Al-substituted Pbca ZrO2 (antipolar orthorhombic), Al/(all cations) = 6.25%, compensating O vacancy site fraction = 1.56%, Zr30Al2O63 SQS supercell, one configuration, matched to the polar phase's (001) plane at +2% biaxial strain, own lowest-energy orientation by HSE06 on r2SCAN+rVV10 geometries (remark: not checked against measurements; the polar phase is strongly distorted) => energy difference from the polar Pca2_1 film, E − E_film(Pca2_1) 19.7 meV per formula unit
Pbcn-phase HfO2, film constrained in plane to the (001) net of the polar phase, biaxially strained by -1%, in its own energetically favored orientation by PBEsol (remark: not checked against measurements) => energy difference from the polar Pca2_1 film, E − E_film(Pca2_1) 55.4 meV per formula unit